First-principles data

## InAlO₃ in R3m
PBE results
formation energy: -1.8 eV/atom

## ScGaN2 in Imma
MACE-MPA-0 (machine-learned potential) results
V/N: 11 Å3/atom

## ordered Sn₀.₅Ge₀.₅Se₂ in I-4, (001)-plane biaxial strain: +1.5%
PBE results
out-of-plane strain normal to (001): -1.556 %

## nickel trialuminide (NiAl₃) in I4/mmm
BLYP results
mean density of states in a window of roughly ±0.2 eV centred on E_F: 0.502 states/eV per atom
Fermi velocity averaged over the Fermi surface: 7.108 10⁵ m/s

## MgPbO2 in Amm2
rev-vdW-DF2 results
V/N: 14 Å3/atom

## bulk Janus 3R-MoSSe
r2SCAN+rVV10 results
formation energy: -0.9 eV/atom

## ordered Ta₀.₂Nb₀.₈N in P-6m2
MACE-MPA-0 (machine-learned potential) results
remark: without LO-TO splitting
maximum zone-center phonon frequency (no LO-TO splitting): 560 1/cm

## TiRuIrAl in P4mm, pressure: 9 GPa
PBEsol results
V/N: 13 Å3/atom

## CdHgZn₂S₄ in P3m1, (10-10)-plane biaxial strain: +2%
LDA results
lowest zone-center optical phonon frequency (negative if imaginary): 31.32 1/cm

## NbRu2IrO8 in Imm2
r2SCAN results
remark: doubtful
minimum first-shell distance around Ir: 1.974 Å

## wurtzite indium nitride, (0001)-plane biaxial strain: +1%
PBE0 results
calculated minimum direct energy gap: 1.383 eV
measured: unstrained InN (P63mc): band gap = 0.7 eV (approximate)

## Zr2TaNbSi4 in P2/m, -1% biaxial strain in the (100) plane
r2SCAN results
calculated band gap: 0.0 eV

## CoNiRuSi6 in Imm2
PBEsol results
formation energy: -0.5 eV/atom

## Cr2VWMn4 in R-3m, +1.5% biaxial strain in the (0001) plane
PBEsol results
lattice constant a: 4.081 Å
c: 19.48 Å
volumetric mass density: 9.906 g/cm3
average nearest-neighbour interatomic distance: 2.384 Å
minimum first-shell distance around V: 2.393 Å
maximum distance from V to its first-shell neighbors: 2.478 Å

## marcasite-type ruthenium diantimonide in Pnnm
PBEsol results
bulk modulus B_0: 132 GPa

## galena (lead sulfide) in Fm-3m
GLLB-SC results
average electron effective mass: 0.20 mₑ
measured: electron mass = 0.16 m_e (halite)

## wurtzite Si₀.₅Ge₀.₅, pressure: 2 GPa
r2SCAN results
V/N: 21 Å3/atom

## ordered CdS₀.₇₅Se₀.₂₅ in P3m1
MACE-MPA-0 (machine-learned potential) results
V/N: 27 Å3/atom

## Ca₃CdF₈ in Cmmm, -2% [001] uniaxial strain
SevenNet-l3i5 (machine-learned potential) results
V/N: 14 Å3/atom

## Ag₄InGe in P-6m2
PBE results
V/N: 19 Å3/atom

## AlBN₂ in R3m
PET-MAD-S 1.6 (machine-learned potential) results
lowest zone-center optical phonon frequency (negative if imaginary): 320.3 1/cm

## GeSi9C2 in P3m1, +2.25% biaxial strain in the (0001) plane
PBE results
V/N: 18 Å3/atom

## MnVO₄ in P2₁/c, ε_biax = +2.4% in the (010) plane, all other strains zero
PBE results
average nearest-neighbour interatomic distance: 1.911 Å
minimum first-shell distance around O: 1.884 Å
maximum distance from O to its first-shell neighbors: 2.030 Å

## ScTaAl2 in Pmn21
PET-OMat-S (machine-learned potential) results
formation energy: -0.2 eV/atom

## Rb₂Co₄O₇ in C2/m
r2SCAN results
largest local magnetic moment (spin contribution): 2.780 μ_B

## ordered GaTe₀.₅Se₀.₅ in P-6m2, -3% [1-100] uniaxial strain
revPBE+D3(BJ) results
V/N: 26 Å3/atom

## CrMnTe2 in Pnnm, +1.5% biaxial strain in the (001) plane, other dimensions held
LDA results
mean density of states in a window of roughly ±0.2 eV centred on E_F: 0.778 states/eV per atom
largest local magnetic moment (spin contribution): 3.050 μ_B
energy difference ΔE with respect to the unstrained lattice: 3.142 meV/atom
⟨σ_∥⟩ (tension positive): 1.982 GPa

## tantalum nitride (TaN) in I4₁md, (001)-plane biaxial strain: +2%
r2SCAN results
remark: doubtful
average electron effective mass: 0.54 mₑ

## Fe₅Co₃PtNi in Amm2, (001)-plane biaxial strain: +1%
PBEsol results
maximum distance from Fe to its first-shell neighbors: 2.629 Å
out-of-plane strain normal to (001): -1.573 %

## YSc₂AlN₄ in P4/mmm
MACE-MPA-0 (machine-learned potential) results
G_VRH: 122.7 GPa
polycrystalline Young's modulus (Hill): 300.4 GPa
elastic modulus C11: 332.5 GPa
elastic modulus C12: 59.63 GPa
elastic modulus C13: 119.1 GPa
elastic modulus C33: 394.1 GPa

## BaCaGa₂Bi₂ in P2/m, -1.2% [100] uniaxial strain
PBEsol results
maximum distance from Ba to its first-shell neighbors: 3.715 Å
avg. transverse strain ε_T: 0.219 %

## Hf₄C₃N in R-3m, (11-20)-plane biaxial strain: +1.2%
PBE results
mean density of states in a window of roughly ±0.2 eV centred on E_F: 0.149 states/eV per atom